Calculated properties

amorphous In-Zn oxide (In:Zn = 1:3), O atom (bonded to 1 In and 3 Zn; to 2 In and 3 Zn without the defect; 3.56 Å from the defect) at interstitial H (charge -1; as a hydroxyl; nearest metals In at 2.3 Å, Zn at 2.4 Å, Zn at 2.6 Å, In at 2.7 Å and Zn at 2.7 Å)
functional: r2SCAN
remark: not checked against measurements; a learned potential made the glass; it may ionize in a larger cell; metals trap two of the electrons, and in HSE06 such forms are almost never as stable as charge +1; without the cell's charged background, about 0.2 eV higher per unit of positive charge; with the core hole its sign may differ
initial-state contribution to the O 1s binding energy shift from the average over O atoms in the defect-free film: -0.01 eV
initial-state O 1s core-level binding energy shift relative to the same atom in the defect-free structure: -0.26 eV

amorphous-phase InGaZnO₄, O atom (bonded to 3 In; 3.41 Å from the defect) at interstitial H (charge -1; as H on metal; nearest metals Ga at 1.8 Å, In at 2.0 Å, Zn at 2.3 Å, Ga at 2.9 Å and In at 3.2 Å)
functional: r2SCAN
remark: not checked against measurements; a learned potential made the glass; usually not the lowest form at this charge; includes a lasting rearrangement of the glass; without the cell's charged background, about 0.2 eV higher per unit of positive charge; with the core hole its sign may differ
initial-state contribution to the O 1s binding energy shift from the average over O atoms in the defect-free film: -0.81 eV
initial-state O 1s core-level binding energy shift relative to the same atom in the defect-free structure: 0.07 eV